[GGA-PBEsol] HfTi3Zn2 in P-3m1: volume = 16.3 Å³ per atom
[MACE-MPA-0+D3(BJ) (machine-learned potential)] ScOI in C2/m, no. 12: volume = 22.0 Å³ per atom
[r²SCAN] Na3In2GaO6 in P-31m, +1% uniaxial strain along [0001]: volume = 12.0 Å³ per atom
[vdW-DF-cx] Li2ZnBrCl3 in Cm: volume = 24.3 Å³ per atom
[GGA-PBEsol] Pb4Cd2Se3STe2 in Cm, no. 8: volume = 27.4 Å³ per atom
[r²SCAN] Be2Zn4Se2Te3S in Cm: volume = 23.0 Å³ per atom
[PET-OMat-S (machine-learned potential)] Ag2ZnSiTe4 in I-4, no. 82: volume = 30.7 Å³ per atom
[r²SCAN] Nb4Mo3Ni in Pmmm, no. 47: volume = 16.2 Å³ per atom